Calculated properties

Sc₂TeS (P6₃/mmc)
functional: r²SCAN
median-to-maximum ratio of the plasma frequencies along the three principal axes: 1
solar absorptance α_s (flat surface): 49 %
T_vis (daylight, 10 nm thick film): 39 %
localized surface plasmon resonance quality factor −ε_1/ε_2 at 633 nm: 0.00
optical reflectivity at a wavelength of 633 nm: 48 %
polarised reflectance contrast ΔR at 633 nm: 6 points

Sr₇LaBi₆Br₂ (Cm)
functional: r2SCAN+rVV10
median-to-maximum ratio of the plasma frequencies along the three principal axes: 0.94
solar absorptance α_s (flat surface): 70 %
T_vis (daylight, 200 nm thick film): 0.00 %
localized surface plasmon resonance quality factor −ε_1/ε_2 at 555 nm: 0.00
optical reflectivity at a wavelength of 555 nm: 30 %
polarised reflectance contrast ΔR at 555 nm: 6 points

In₄Se (I4/m)
functional: r2SCAN+rVV10
median-to-maximum ratio of the plasma frequencies along the three principal axes: 0.83
solar absorptance α_s (flat surface): 28 %
T_vis (daylight, 200 nm thick film): 0.00 %
localized surface plasmon resonance quality factor −ε_1/ε_2 at 555 nm: 0.58
optical reflectivity at a wavelength of 555 nm: 70 %
polarised reflectance contrast ΔR at 555 nm: 5 points

Zr3Nb2 (R-3m)
functional: r²SCAN
median-to-maximum ratio of the plasma frequencies along the three principal axes: 1
solar absorptance α_s (flat surface): 34 %
T_vis (daylight, 10 nm thick film): 27 %
localized surface plasmon resonance quality factor −ε_1/ε_2 at 633 nm: 0.35
optical reflectivity at a wavelength of 633 nm: 55 %
polarised reflectance contrast ΔR at 633 nm: 5 points

IrBi₂ (P2₁/c)
functional: r²SCAN
remark: only rough, in a semimetal
median-to-maximum ratio of the plasma frequencies along the three principal axes: 0.99

CrB-type ScSi
functional: r²SCAN
median-to-maximum ratio of the plasma frequencies along the three principal axes: 0.50
solar absorptance α_s (flat surface): 50 %
T_vis (daylight, 10 nm thick film): 32 %
localized surface plasmon resonance quality factor −ε_1/ε_2 at 633 nm: 0.00
optical reflectivity at a wavelength of 633 nm: 41 %
polarised reflectance contrast ΔR at 633 nm: 7 points

Li4CuHgGe2 (P-4m2)
functional: r2SCAN+rVV10
median-to-maximum ratio of the plasma frequencies along the three principal axes: 1
solar absorptance α_s (flat surface): 48 %

LaY₃NiTe₄ (R3m)
functional: r²SCAN
median-to-maximum ratio of the plasma frequencies along the three principal axes: 1
solar absorptance α_s (flat surface): 51 %
T_vis (daylight, 10 nm thick film): 52 %
localized surface plasmon resonance quality factor −ε_1/ε_2 at 633 nm: 0.00
optical reflectivity at a wavelength of 633 nm: 25 %
polarised reflectance contrast ΔR at 633 nm: 1 points

Ho5Al4 (P63/mcm)
functional: r²SCAN
median-to-maximum ratio of the plasma frequencies along the three principal axes: 0.70
solar absorptance α_s (flat surface): 39 %
T_vis (daylight, 10 nm thick film): 35 %
localized surface plasmon resonance quality factor −ε_1/ε_2 at 633 nm: 0.55
optical reflectivity at a wavelength of 633 nm: 64 %
polarised reflectance contrast ΔR at 633 nm: 3 points

Li₂Ba₃Fe₄As₆ (Fmmm), wavelength: 5000, thickness: 10
functional: r²SCAN
remark: only rough, in a semimetal
median-to-maximum ratio of the plasma frequencies along the three principal axes: 0.99

La₂ZnGaN₂ (P4mm)
functional: r²SCAN
median-to-maximum ratio of the plasma frequencies along the three principal axes: 1
solar absorptance α_s (flat surface): 46 %
T_vis (daylight, 10 nm thick film): 62 %
localized surface plasmon resonance quality factor −ε_1/ε_2 at 633 nm: 0.26
optical reflectivity at a wavelength of 633 nm: 51 %
polarised reflectance contrast ΔR at 633 nm: 23 points

BSb₃N (P321)
functional: r²SCAN
median-to-maximum ratio of the plasma frequencies along the three principal axes: 1
solar absorptance α_s (flat surface): 28 %
T_vis (daylight, 10 nm thick film): 12 %
localized surface plasmon resonance quality factor −ε_1/ε_2 at 633 nm: 0.65
optical reflectivity at a wavelength of 633 nm: 76 %
polarised reflectance contrast ΔR at 633 nm: 5 points

Zr₂CN (P6₃/mmc)
functional: r²SCAN
median-to-maximum ratio of the plasma frequencies along the three principal axes: 1
solar absorptance α_s (flat surface): 53 %
T_vis (daylight, 10 nm thick film): 41 %
localized surface plasmon resonance quality factor −ε_1/ε_2 at 633 nm: 0.00
optical reflectivity at a wavelength of 633 nm: 39 %
polarised reflectance contrast ΔR at 633 nm: 15 points

Ta₃N₂ (P6₃/mmc)
functional: r2SCAN+rVV10
median-to-maximum ratio of the plasma frequencies along the three principal axes: 1
solar absorptance α_s (flat surface): 51 %
T_vis (daylight, 10 nm thick film): 26 %
localized surface plasmon resonance quality factor −ε_1/ε_2 at 633 nm: 0.00
optical reflectivity at a wavelength of 633 nm: 52 %
polarised reflectance contrast ΔR at 633 nm: 15 points

Co₃RhSi₈ (Pm-3m)
functional: r²SCAN
median-to-maximum ratio of the plasma frequencies along the three principal axes: 1
solar absorptance α_s (flat surface): 43 %
T_vis (daylight, 10 nm thick film): 50 %
localized surface plasmon resonance quality factor −ε_1/ε_2 at 633 nm: 0.00
optical reflectivity at a wavelength of 633 nm: 32 %
polarised reflectance contrast ΔR at 633 nm: 0 points

Y₂Sc₄SiS₅ (Cmmm)
functional: r²SCAN
median-to-maximum ratio of the plasma frequencies along the three principal axes: 0.98
solar absorptance α_s (flat surface): 49 %
T_vis (daylight, 200 nm thick film): 0.00 %
localized surface plasmon resonance quality factor −ε_1/ε_2 at 555 nm: 0.00
optical reflectivity at a wavelength of 555 nm: 25 %
polarised reflectance contrast ΔR at 555 nm: 4 points

Sr₂Pt₇AlAs₃ (I-4m2)
functional: r²SCAN
median-to-maximum ratio of the plasma frequencies along the three principal axes: 1
solar absorptance α_s (flat surface): 44 %
T_vis (daylight, 200 nm thick film): 0.00 %
localized surface plasmon resonance quality factor −ε_1/ε_2 at 555 nm: 0.17
optical reflectivity at a wavelength of 555 nm: 52 %
polarised reflectance contrast ΔR at 555 nm: 8 points

CaAl₃ (R-3m)
functional: r²SCAN
median-to-maximum ratio of the plasma frequencies along the three principal axes: 1
solar absorptance α_s (flat surface): 29 %
T_vis (daylight, 10 nm thick film): 18 %
localized surface plasmon resonance quality factor −ε_1/ε_2 at 350 nm: 1.05
optical reflectivity at a wavelength of 350 nm: 71 %
polarised reflectance contrast ΔR at 350 nm: 8 points

Pt₂AlSi₃ (P-4m2)
functional: r²SCAN
median-to-maximum ratio of the plasma frequencies along the three principal axes: 1
solar absorptance α_s (flat surface): 43 %
T_vis (daylight, 10 nm thick film): 49 %
localized surface plasmon resonance quality factor −ε_1/ε_2 at 633 nm: 0.35
optical reflectivity at a wavelength of 633 nm: 46 %
polarised reflectance contrast ΔR at 633 nm: 4 points

Mg₂PdCu₃ (P6₃/mmc)
functional: r²SCAN
median-to-maximum ratio of the plasma frequencies along the three principal axes: 0.90
solar absorptance α_s (flat surface): 20 %
T_vis (daylight, 10 nm thick film): 38 %
localized surface plasmon resonance quality factor −ε_1/ε_2 at 800 nm: 2.46
optical reflectivity at a wavelength of 800 nm: 87 %
polarised reflectance contrast ΔR at 800 nm: 0 points

La4BiPdSe3 (R3m)
functional: r2SCAN+rVV10
median-to-maximum ratio of the plasma frequencies along the three principal axes: 1
solar absorptance α_s (flat surface): 60 %
T_vis (daylight, 10 nm thick film): 57 %
localized surface plasmon resonance quality factor −ε_1/ε_2 at 633 nm: 0.00
optical reflectivity at a wavelength of 633 nm: 23 %
polarised reflectance contrast ΔR at 633 nm: 0 points

Li₅In₁₀As (P4/mmm)
functional: r2SCAN+rVV10
median-to-maximum ratio of the plasma frequencies along the three principal axes: 1
solar absorptance α_s (flat surface): 20 %
T_vis (daylight, 10 nm thick film): 14 %
localized surface plasmon resonance quality factor −ε_1/ε_2 at 532 nm: 1.25
optical reflectivity at a wavelength of 532 nm: 80 %
polarised reflectance contrast ΔR at 532 nm: 10 points

RhTe2 (Pnnm)
functional: r²SCAN
median-to-maximum ratio of the plasma frequencies along the three principal axes: 0.96
solar absorptance α_s (flat surface): 51 %
localized surface plasmon resonance quality factor −ε_1/ε_2 at 1064 nm: 0.42
optical reflectivity at a wavelength of 1064 nm: 54 %
polarised reflectance contrast ΔR at 1064 nm: 12 points

LaPo (Fm-3m)
functional: r²SCAN
median-to-maximum ratio of the plasma frequencies along the three principal axes: 1
solar absorptance α_s (flat surface): 57 %
T_vis (daylight, 10 nm thick film): 75 %
localized surface plasmon resonance quality factor −ε_1/ε_2 at 633 nm: 0.00
optical reflectivity at a wavelength of 633 nm: 26 %
polarised reflectance contrast ΔR at 633 nm: 0 points